Calculated properties

When K8Na3Tl13 [R-3m] is calculated with DFT-LDA (remark: doubtful: the average over energy may be far from the value at the Fermi level itself, and can even change the other way), the average DOS within approximately ±0.4 eV of the Fermi level is 0.463 states/eV per atom.
We ran LDA+U on arsenic replacing phosphorus (As<sub>P</sub>) in EuLiPSe<sub>4</sub> [Ama2] (doped with 25% arsenic) and found that its average DOS within approximately ±0.4 eV of the Fermi level is 0.373 states/eV per atom, its spin polarization near the Fermi level is 91.61 %, its total spin magnetic moment of the cell is 27.99 μ_B and its maximum local spin moment is 6.744 μ_B.
We ran DFT-LDA on a neutral Ca vacancy in Ca3TlN [Pm-3m] (40-atom cell) and found that its average DOS within approximately ±0.4 eV of the Fermi level is 0.690 states/eV per atom.
We ran r²SCAN+SOC on rhenium replacing niobium (Re<sub>Nb</sub>) in A15 niobium-germanium [Pm-3n] (1/24 substitution) and found that its average DOS within approximately ±0.4 eV of the Fermi level is 0.942 states/eV per atom.